According to DFT-r2SCAN, Sr2BiIrO6 (space group R-3) has a Pugh's ductility index (B/G) of 3.38, a longitudinal acoustic velocity of 4.87 km/s, a transverse wave speed cT of 2.24 km/s, an average sound velocity of 2.53 km/s, a Debye characteristic temperature of 310 K and a minimum phonon thermal conductivity of 0.88 W m⁻¹ K⁻¹.